First-principles data

[r2SCAN+rVV10] amorphous HfO2 with 6.7 OH/nm², 2,2,6,6-tetramethyl-3,5-heptanedione (enol) adsorbed, simulation cell cross-section 2.39 nm² (remark: one patch of a glass that a learned potential made): change in the surface-normal dipole moment per cell on adsorption, positive if its positive end is on the vacuum side = 0.59 e Å, ΔZPE for adsorption = 0.00 eV, harmonic adsorption entropy at 250 °C and 1 bar = -209 J/(mol K)
[r2SCAN+rVV10] clean molybdenum (110) surface, trimethylindium adsorbed, simulation cell cross-section 1.12 nm²: change in the surface-normal dipole moment per cell on adsorption, positive if its positive end is on the vacuum side = 0.66 e Å, adsorbate-induced work function shift = -1.08 eV, ΔZPE for adsorption = -0.01 eV, harmonic adsorption entropy at 250 °C and 1 bar = -181 J/(mol K)
[r2SCAN+rVV10] amorphous Si3N4, surface groups: 4.3 NH2/nm² + 4.3 NH/nm², butyltrihydroxysilane adsorbed, simulation cell cross-section 1.16 nm² (remark: one patch of a glass that a learned potential made; the slab has a lower form): change in the surface-normal dipole moment per cell on adsorption, positive if its positive end is on the vacuum side = -0.56 e Å, ΔZPE for adsorption = 0.10 eV, harmonic adsorption entropy at 250 °C and 1 bar = -232 J/(mol K)
[r2SCAN+rVV10] Si0.5Ge0.5(100), with OH on each dimer's Si and H on its Ge, on alternate sides of the row, aniline adsorbed, simulation cell cross-section 1.22 nm² (remark: one random arrangement of the alloy): change in the surface-normal dipole moment per cell on adsorption, positive if its positive end is on the vacuum side = 0.13 e Å, ΔZPE for adsorption = 0.06 eV, harmonic adsorption entropy at 250 °C and 1 bar = -180 J/(mol K)
[r2SCAN+rVV10] amorphous Al2O3 with 7.2 OH/nm², H2 adsorbed on a full inhibitor layer of aniline (bound by aniline + OH* → C6H6N* + H2O; 4.5 per nm²), simulation cell cross-section 1.11 nm² (remark: one patch of a glass that a learned potential made; the slab has a lower form): change in the surface-normal dipole moment per cell on adsorption, positive if its positive end is on the vacuum side = 0.00 e Å, ΔZPE for adsorption = 0.09 eV, harmonic adsorption entropy at 250 °C and 1 bar = -94 J/(mol K)
[r2SCAN+rVV10] amorphous SiO2 with 4.1 OH per nm², B2H6 adsorbed, 1.45 nm² cell (remark: one patch of a glass that a learned potential made; the slab has a lower form): change in the surface-normal dipole moment per cell on adsorption, positive if its positive end is on the vacuum side = 0.05 e Å, ΔZPE for adsorption = 0.03 eV, harmonic adsorption entropy at 250 °C and 1 bar = -117 J/(mol K)
[r2SCAN+rVV10] bare Cu(111), RuO4 adsorbed, 0.88 nm² cell: change in the surface-normal dipole moment per cell on adsorption, positive if its positive end is on the vacuum side = -0.26 e Å, adsorbate-induced work function shift = 0.55 eV, ΔZPE for adsorption = -0.03 eV, harmonic adsorption entropy at 250 °C and 1 bar = -169 J/(mol K)
[r2SCAN+rVV10] TiN(111), with a full layer of O in the places of the next N, and H on one O in three, carrying the product of O-H* + RuCp2 → O-Ru(C5H5)* + CpH, H2 adsorbed, simulation cell cross-section 0.93 nm²: change in the surface-normal dipole moment per cell on adsorption, positive if its positive end is on the vacuum side = -0.01 e Å, adsorbate-induced work function shift = 0.02 eV, ΔZPE for adsorption = 0.07 eV, harmonic adsorption entropy at 250 °C and 1 bar = -80 J/(mol K)
[r2SCAN+rVV10] clean tungsten (110) surface, N,N-dimethylaniline adsorbed, simulation cell cross-section 1.13 nm²: change in the surface-normal dipole moment per cell on adsorption, positive if its positive end is on the vacuum side = 0.90 e Å, adsorbate-induced work function shift = -1.45 eV, ΔZPE for adsorption = -0.08 eV, harmonic adsorption entropy at 250 °C and 1 bar = -238 J/(mol K)
[r2SCAN+rVV10] H/Si(100)-(2×1) at one H per dimer atom, (tert-butyl)phosphine adsorbed, simulation cell cross-section 1.18 nm²: change in the surface-normal dipole moment per cell on adsorption, positive if its positive end is on the vacuum side = 0.23 e Å, ΔZPE for adsorption = 0.02 eV, harmonic adsorption entropy at 250 °C and 1 bar = -155 J/(mol K)
[r2SCAN+rVV10] bare C54-TiSi2(001), dichlorobis(cyclopentadienyl)hafnium adsorbed, 1.57 nm² cell (remark: the adsorbed molecule has a nearly broken bond; the slab has a lower form): change in the surface-normal dipole moment per cell on adsorption, positive if its positive end is on the vacuum side = -0.04 e Å, adsorbate-induced work function shift = 0.01 eV, ΔZPE for adsorption = -0.06 eV, harmonic adsorption entropy at 250 °C and 1 bar = -197 J/(mol K)
[r2SCAN+rVV10] Mo native oxide, modeled as a-MoO3 with 4.1 OH/nm², HfCl4 adsorbed, simulation cell cross-section 1.46 nm² (remark: one patch of a glass that a learned potential made): change in the surface-normal dipole moment per cell on adsorption, positive if its positive end is on the vacuum side = -0.23 e Å, ΔZPE for adsorption = 0.04 eV, harmonic adsorption entropy at 250 °C and 1 bar = -179 J/(mol K)